Calculated properties

r2SCAN meta-GGA predicts that BiCaO<sub>6</sub>Rh [P-31c, No. 163] has an absolute value of the nuclear quadrupole coupling constant of bismuth of 192 MHz, a highest Bi NQR frequency of 32.0 MHz, a V<sub>zz</sub>(O) of -8.28 ×10²¹ V/m², an electric field gradient asymmetry η at the oxygen nucleus of 0.77, an absolute value of the nuclear quadrupole coupling constant of oxygen of 5.12 MHz and a highest O NQR frequency of 1.41 MHz. r2SCAN+rVV10 gives C14H4Cl2N2O6 [P21/c] an absolute value of the nuclear quadrupole coupling constant of chlorine of 73.0 MHz and a highest Cl NQR frequency of 37.0 MHz.